compound	case	method	remark	reaction energy of the ligand's uptake [eV]
bare amorphous Al2O3	reaction AlCl3* + NH3(g) → AlCl3(NH3)* at a top Al atom (originally bonded to 3 O), 1.11 nm² cell	rev-vdW-DF2//r2SCAN+rVV10	not checked against measurements; a state may be metastable; one patch of a glass that a learned potential made	-1.20
(100) HfF₄	reaction Hf* + F* + Htfac(g) → Hf(tfac)* + HF(g) (tfac = trifluoroacetylacetonate) at a top Hf atom (originally bonded to 6 F), 1.52 nm² supercell	RPBE//r2SCAN+rVV10	not checked against measurements	0.32
non-crystalline HfO₂ with 6.7 F atoms per square nanometre	reaction HfI* + F* + HI(g) → HfI2* + HF(g) at a top Hf atom (originally bonded to 5 F and 1 O), 1.19 nm² supercell	rev-vdW-DF2//r2SCAN+rVV10	not checked against measurements; a state may be metastable; one patch of a glass that a learned potential made; the surface is metastable, as it has a lower form	0.46
β-ZrF₄(100) decorated with a single ZrF₄ unit	reaction Zr(CH3)2* + F* + CH4(g) → Zr(CH3)3* + HF(g) at the added Zr atom (originally bonded to 6 F), 1.54 nm² supercell	rev-vdW-DF2//r2SCAN+rVV10	not checked against measurements	2.47
(110) ZnF₂	reaction Zn(Me2amd)* + F* + H(Me2amd)(g) → Zn(Me2amd)2* + HF(g) (Me2amd = N,N'-dimethylacetamidinate) at a top Zn atom (originally bonded to 5 F), 1.65 nm² supercell	r2SCAN+rVV10	not checked against measurements; a state may be metastable	0.15
fluorinated β-Ga₂O₃ (010) surface with an F coverage of 11.6 nm⁻²	reaction Ga(NMe2)* + F* + Ga(NMe2)3(g) → Ga(NMe2)2* + GaF(NMe2)2(g) at a top Ga atom (originally bonded to 3 F and 2 O), 1.37 nm² supercell	r2SCAN+rVV10	not checked against measurements; a state may be metastable; the surface is metastable, as it has a lower form	-0.25
(-111)-oriented β-ZrF₄ surface	reaction ZrBr2* + F* + SiBr4(g) → ZrBr3* + SiFBr3(g) at a top Zr atom (originally bonded to 6 F), 1.80 nm² supercell	rev-vdW-DF2//r2SCAN+rVV10	not checked against measurements; a state may be metastable	0.01
amorphous SiO2 with 4.1 F per nm²	reaction Si* + F* + HI(g) → SiI* + HF(g) at a top Si atom (originally bonded to 3 O and 1 F), 1.45 nm² cell	RPBE//r2SCAN+rVV10	not checked against measurements; one patch of a glass that a learned potential made	0.73
wurtzite-type ZnO(10-10), clean surface	reaction ZnCl2* + NMe3(g) → ZnCl2(NMe3)* at a top Zn atom (originally bonded to 3 O), 1.34 nm² supercell	RPBE//r2SCAN+rVV10	not checked against measurements; a state may be metastable	-0.47
(010) YF₃	reaction Y(CH3)* + F* + Al(CH3)3(g) → Y(CH3)2* + AlF(CH3)2(g) at a top Y atom (originally bonded to 8 F), 1.66 nm² supercell	HSE06-D3(BJ)//r2SCAN+rVV10	not checked against measurements	0.82
five-coordinate site of GaF₃(01-12)	reaction Ga(NMe2)2* + F* + HNMe2(g) → Ga(NMe2)3* + HF(g) at a top Ga atom (originally bonded to 5 F), 2.01 nm² supercell	RPBE//r2SCAN+rVV10	not checked against measurements; a state may be metastable	1.13
5-fold site of α-AlF₃(01-12)	reaction Al* + F* + CH4(g) → Al(CH3)* + HF(g) at a top Al atom (originally bonded to 5 F), 1.92 nm² supercell	rev-vdW-DF2//r2SCAN+rVV10	not checked against measurements; a state may be metastable	2.73
NiCl₂(10-14) slab with one more NiCl₂ unit	reaction Ni* + Cl* + CH4(g) → Ni(CH3)* + HCl(g) at the added Ni atom (originally bonded to 4 Cl), 1.44 nm² supercell	HSE06-D3(BJ)//r2SCAN+rVV10	not checked against measurements; another spin state is close in energy	2.30
fluorinated bixbyite In2O3(111), with 3.4 F per nm²	reaction In(hfac)* + F* + Hhfac(g) → In(hfac)2* + HF(g) at a top In atom (originally bonded to 3 O and 3 F), 1.78 nm² cell	r2SCAN+rVV10	not checked against measurements; a state may be metastable	0.24
(110) NiF₂	reaction Ni(CH3)* + F* + Al(CH3)3(g) → Ni(CH3)2* + AlF(CH3)2(g) at a top Ni atom (originally bonded to 5 F), 1.20 nm² supercell	RPBE//r2SCAN+rVV10	not checked against measurements; includes a rearrangement of the surface	-0.54
(110) MgF₂	reaction Mg(NH3)* + NH3(g) → Mg(NH3)2* at a top Mg atom (originally bonded to 5 F), 1.58 nm² supercell	HSE06-D3(BJ)//r2SCAN+rVV10	not checked against measurements; a state may be metastable	-0.03
ScF3(100) at its fivefold site	reaction Sc* + F* + CH3OH(g) → Sc(OCH3)* + HF(g) at a top Sc atom (originally bonded to 5 F), 1.62 nm² cell	HSE06-D3(BJ)//r2SCAN+rVV10	not checked against measurements	0.41
LaF3(0001)	reaction La(NMe2)2* + F* + HNMe2(g) → La(NMe2)3* + HF(g) at a top La atom (originally bonded to 9 F), 1.33 nm² cell	ωB97M-V//r2SCAN+rVV10	not checked against measurements; a state may be metastable	2.16
clean Cr₂O₃(01-12)	reaction Cr(acac)* + Hacac(g) → Cr(acac)2* + H* (on O) at a top Cr atom (originally bonded to 5 O), 1.32 nm² supercell	r2SCAN+rVV10	not checked against measurements; a state may be metastable; crowded by its periodic images	-1.71
fluorinated monoclinic ZrO₂(-111) surface at a F coverage of 18.0 nm⁻²	reaction Zr(hfac)2* + F* + Hhfac(g) → Zr(hfac)3* + HF(g) at a top Zr atom (originally bonded to already come out onto the surface, 6.4 Å from its site, and has 6 F), reconstructed surface, 1.33 nm² cell	r2SCAN+rVV10	not checked against measurements; crowded by its periodic images; the surface has many rebuilt forms, and lower ones may exist; the surface is metastable, as it has a lower form	-0.07
InF3(01-12)	reaction In* + F* + Si(CH3)3(OCH3)(g) → In(OCH3)* + SiF(CH3)3(g) at a top In atom (originally bonded to 6 F), 1.17 nm² cell	r2SCAN+rVV10	not checked against measurements	-0.41
fluorinated anatase TiO₂(101), with 10.3 F per nm²	reaction Ti(CH3)2* + F* + CH4(g) → Ti(CH3)3* + HF(g) at a top Ti atom (originally bonded to 4 O and 2 F), 1.16 nm² supercell	rev-vdW-DF2//r2SCAN+rVV10	not checked against measurements; a state may be metastable	3.67
amorphous AlOF	reaction AlI2* + F* + HI(g) → AlI3* + HF(g) at a top Al atom (originally bonded to 4 F and 2 O), in a rebuilt form of the surface, 1.39 nm² cell	ωB97M-V//r2SCAN+rVV10	not checked against measurements; a state may be metastable; one site of one small amorphous model	1.52
GaN(0001), with three F for every four top Ga atoms	reaction Ga(CH3)* + F* + Al(CH3)3(g) → Ga(CH3)2* + AlF(CH3)2(g) at a top Ga atom (originally bonded to 3 N and 3 F), 1.40 nm² supercell	ωB97M-V//r2SCAN+rVV10	not checked against measurements; a state may be metastable; the polar slab has an unscreened field	1.35